First-principles data

| Formula | Symmetry | Method | Result | experimental value |
|---|---|---|---|---|
| Fe2As | #57 | DFT (r2SCAN) | energy of formation 0.1 eV/atom | - |
| Bi2GeO4F2 | #139 | DFT (PBE) | volume 13 Å³/atom | - |
| NaMoF4 | #109 | DFT (r2SCAN) | net moment 0.0 μB/atom | - |
| CrC2O4 | #12 | r2SCAN+U | energy of formation -1.4 eV/atom | - |
| CsYMnSe3 | Cmcm | r2SCAN+rVV10 | density 4.71 g/cm³; energy above competing phases -8 meV/atom; cohesive energy 4.48 eV/atom | - |
| LiAlO2 | I41/amd | r2SCAN0 | net moment 0.0 μB/atom | - |
| Rh2O3 | #166 | DD-r2SCANH with spin-orbit coupling | theoretical band gap 0.9 eV | Rh2O3 (I, R-3c): band gap 1.4 eV |
| LiRuO3 | #182 | DFT (r2SCAN) | spin polarisation of a current along its best direction 0.0 %; largest altermagnetic splitting 0.41 eV; mean altermagnetic splitting 0.052 eV; lead of the best altermagnetic order over the best other 62.1 meV per magnetic atom | - |
| PtSe2 | #14 | r2SCAN+D4 | exfoliation energy 23.8 meV/Å² | - |
| LiScAl2O5 | Cmcm | DFT (r2SCAN) | net moment 0.0 μB/atom | - |
| Zr4PtSi | #125 | DFT (r2SCAN) | density 8.15 g/cm³; energy above competing phases 73 meV/atom; cohesive energy 6.27 eV/atom; states at Fermi level 1.10 per eV per atom | - |
| LaAuSn | F-43m | DFT (r2SCAN) | bulk modulus 75 GPa | - |
| CaSc5O3 | #164 | DFT (r2SCAN) | energy of formation -2.0 eV/atom | - |
| FrKAu2Cl6 | #1 | HSEsol | theoretical band gap 2.1 eV | - |
| KNi2TeO6 | #149 | DFT (PBE) | theoretical band gap 0.0 eV | - |
| MoBr3 | #59 | r2SCAN+rVV10 | energy of formation -0.7 eV/atom | MoBr3 (phase not stated): formation enthalpy -284 kJ/mol (298 K) |